Simulation summary

Task: estimate the r2SCAN meta-GGA result for spinel ZnIn2O4 (Fd-3m).
Answer: mass per unit volume 6.70 g/cm^3, energy above the lowest-energy combination of other phases 32 meV atom⁻¹ and crystal binding energy relative to isolated atoms 4.25 eV atom⁻¹

Q: What does r2SCAN meta-GGA give for BaGaAlO$_{4}$ (C2, no. 5)?
A: The net spin moment is 0.00 μB per atom.

Q: What does HSE06 hybrid DFT give for LaLu$_{3}$S$_{6}$ (P2$_{1}$/m, no. 11)?
A: The mean atomic volume is 23.0 Å^3/atom.

Q: What does r2SCAN meta-GGA give for Mn$_{4}$Co$_{5}$Ga (C2/m, no. 12)?
A: The mean atomic volume is 11.4 Å^3/atom.

Q: What does learned potential, on a structure that it relaxed and DFT didn't give for the (001) surface of TaPd2 (Immm) (slab: large)?
A: The O adsorption energy from a machine-learned potential (geometry optimized with that potential, not DFT) is -0.89 eV.

Q: What does r2SCAN meta-GGA give for the (100) face of LaY$_{17}$Bi$_{6}$O$_{36}$ (P1, no. 1)?
A: The surface energy is 0.99 J/m^2.

Task: estimate the r2SCAN meta-GGA result for Ta$_{2}$Au (P4$_{2}$/mnm, no. 136) (remark: −2.20 eV on another face).
Answer: F adsorption energy (r2SCAN) -2.631 eV

Task: estimate the r²SCAN+rVV10, against HSE06's band edges result for a F interstitial defect (F$_{i}$) in ordered CdTe$_{0.875}$Se$_{0.125}$ (F$\bar{4}$3m, no. 216).
Answer: donor ionization energy 1.28 eV

Q: What does r2SCAN meta-GGA give for Cr2AlC MAX phase (P63/mmc)?
A: The max. atomic moment is 1.32 μ_B, the μ_0M_s is 0.00 T, the magnitude of the spin polarisation of the Fermi-level density of states is 0.00 % and the energy advantage of parallel spin alignment over the best alternative arrangement is -75 meV per magnetic atom.

Task: estimate the r²SCAN+rVV10 result for Pr$_{2}$Zn$_{2}$I (P$\bar{6}$m2, no. 187) (remark: 4f moments left out; the magnetic order is undecided).
Answer: net spin moment 0.00 μB per atom

Task: estimate the r2SCAN meta-GGA result for the (20-1) surface of Zr2PtSi2 (C2/m).
Answer: work function φ 3.31 eV

Task: estimate the r2SCAN meta-GGA result for the (102) face of BaMgPF (P4/nmm, no. 129).
Answer: IP 3.76 eV

Q: What does r2SCAN meta-GGA give for ZrGa$_{8}$C$_{7}$ (R$\bar{3}$m, no. 166)?
A: The net spin moment is 0.00 μB per atom.

Task: estimate the r2SCAN meta-GGA result for the (0001) face of Ra$_{5}$Nb$_{4}$O$_{15}$ (P$\bar{3}$m1, no. 164).
Answer: IP 4.84 eV

Task: estimate the r2SCAN meta-GGA result for La4Sc4CO10 (C2/m).
Answer: mean atomic volume 14.0 Å^3/atom

Task: estimate the DFT (PBEsol) result for CaNiGe$_{2}$ (Cmcm, no. 63).
Answer: shear modulus G 41 GPa and Young's modulus E 105 GPa